Computed values

PBEsol+SOC run on zircon VGdO4 (remark: doubtful) finished: largest on-site spin moment = 6.742 Bohr magnetons, max. abs. orbital moment on a single atom = 0.013 Bohr magnetons
r²SCAN run on Sr2RhCoSi2 [P-4m2] finished: enthalpy of formation = -0.62 eV atom⁻¹
rVV10 run on Ta3MoS7Se [R3m] finished: unit cell dimension a = 3.347 Å, unit-cell edge length c = 73.88 Å
vdW-DF-cx run on VHfO4(100) surface [C2/m, no. 12], slab thickness = 12.1 Å finished: VBM depth below vacuum = 4.31 eV
r2SCAN+rVV10 run on PtLaSbO6(11-20) surface [P312, no. 149], slab thickness = 10.5 Å finished: theoretical VBM–CBM gap = 1.12 eV
LDA run on Ba2Se3 [I41md, no. 109] finished: theoretical VBM–CBM gap = 0.66 eV
HSE06 run on Na2FrSbS4 [I-42m, no. 121], neutral sodium vacancy, 32-atom supercell, referenced to the pure elements (remark: doubtful: it includes the strain energy of another functional's geometry) finished: formation enthalpy = 4.10 eV
PBEsol run on Mg2Rh3In [P4/mmm], (110) surface, 8.9 Å film finished: specific surface energy = 1.69 J/m^2